LiSrAs (Pnma, No. 62) was studied in HSE06, where its computed smallest direct gap equals 1.69 eV.